Calculated properties

At the r2SCAN+rVV10 level, the (0001) facet of Co3PtNi3 (P63/m) (6.1 Å film) shows a net magnetic moment μ of 1.22 μ_B/atom. According to HSE06, TlMnCl3 (thallium manganese chloride) (Pnma) has a net magnetic moment μ of 1.00 μ_B/atom. At the LDA level, a (100) film of Mg2LaZn2 (about 9 Å thick (on the ordered crystal's own axes), with Ce for the outermost La) shows a net magnetic moment μ of 0.12 μ_B/atom. According to GGA-PBEsol, ordered Mo0.5W1.5CoNi4Cu (I4/mmm) has a net magnetic moment μ of 0.02 μ_B/atom. At the LDA level, the (10-10) facet of Y3MnAl3Si2 (P-62m) (17.7 Å film) (remark: not the ground state) shows a net magnetic moment μ of 0.23 μ_B/atom. According to GGA-PBEsol, PrZnSbO (P4/nmm) has a net magnetic moment μ of 0.50 μ_B/atom. At the r²SCAN level, a (0001) film of Ru2IrO6 (about 8 Å thick ({111} on the underlying cubic axes), with Se for the outermost O) shows a net magnetic moment μ of 0.33 μ_B/atom. At the GGA-PBEsol level, Mn2Co2Ni5 (C2/m) shows a net magnetic moment μ of 1.24 μ_B/atom. According to GGA-PBEsol, IrNi4 (I4/m) has a net magnetic moment μ of 0.27 μ_B/atom. At the HSE06 level, a (110)-oriented film of PdNi4 (about 9 Å thick ({100} on the underlying cubic axes), with Au for the outermost Pd) (remark: doubtful: the run may have ended in a false, metastable or unconverged electronic or spin state) shows a net magnetic moment μ of 0.75 μ_B/atom. At the rVV10 level, an ultrathin sheet of BaRh2F12 (P-1) (1 layer) shows a net magnetic moment μ of 0.27 μ_B/atom. At the GGA-PBEsol level, the (10-10) surface of ZrCoC (P-62m) (20.6 Å film) shows a net magnetic moment μ of 0.16 μ_B/atom. According to r²SCAN, an ultrathin sheet of FeCoTe4 (P2/m) (1 layer) has a net magnetic moment μ of 0.35 μ_B/atom. According to rMS-RPBEl, Rh4Co5 (I4/mmm) has a net magnetic moment μ of 1.29 μ_B/atom. At the HSE06 level, the (100) facet of BaSr2RhO5 (Immm) (3.8 Å film) shows a net magnetic moment μ of 0.11 μ_B/atom. At the LDA level, 1T-vanadium diselenide shows a net magnetic moment μ of 0.21 μ_B/atom. At the HSE06 level, the (101) facet of BaGd2PdO5 (P4/mbm) (6.5 Å film) shows a net magnetic moment μ of 1.56 μ_B/atom. According to r²SCAN, the (100) facet of FePd6Zn5 (C2/m) (19.6 Å film) has a net magnetic moment μ of 0.30 μ_B/atom. According to r²SCAN, the (100) facet of MnCoGa (I4mm) (5.9 Å film) has a net magnetic moment μ of 1.71 μ_B/atom. According to HSE06, a (0001)-oriented film of Ru2Co5 (about 14 Å thick ({111} on the underlying cubic axes), with Ir for the outermost Ru) has a net magnetic moment μ of 1.59 μ_B/atom. According to GGA-PBEsol, a (10-11)-oriented film of AlB2 (aluminum diboride) (about 10 Å thick, with Mn for the outermost Al) has a net magnetic moment μ of 0.40 μ_B/atom. At the HSE06 level, the (001) facet of ZrFe4Si2 (P42/mnm) (9.2 Å film) shows a net magnetic moment μ of 1.60 μ_B/atom. According to r2SCAN+D3(BJ), the (100) facet of V5Pd (C2/m) (4.4 Å film) (remark: doubtful) has a net magnetic moment μ of 1.36 μ_B/atom. According to GGA-PBEsol, a (0001)-oriented film of TaNi3 (about 13 Å thick, with Co for the outermost Ni) has a net magnetic moment μ of 0.06 μ_B/atom.